orthorhombic Ba4SSe3 (space group Pmmm, no. 47); PET-MAD-S 1.6+D3(BJ) (machine-learned potential); bulk modulus K 42 GPa
trigonal SrZnAsH (space group P3m1, no. 156); PBEsol; bulk modulus K 56 GPa
tetragonal Sc2Pt4Cu2B (space group I4/mmm, no. 139); SevenNet-0 (machine-learned potential) (remark: doubtful: the cell is unstable against strain in DFT); bulk modulus K 169 GPa
cubic HfPdPb (space group F-43m, no. 216); PET-OMat-S (machine-learned potential); bulk modulus K 107 GPa
Ag3TeF (space group R3); PBEsol; bulk modulus K 43 GPa
orthorhombic GaAl5P3As3 (space group Pmm2, no. 25); PET-OMAD-S (machine-learned potential); bulk modulus K 74 GPa
TiPdNiAl (space group F-43m); PBEsol; bulk modulus K 176 GPa
monoclinic In3GaTe2SeS (space group Cm, no. 8); PET-OMat-S+D3(BJ) (machine-learned potential); bulk modulus K 24 GPa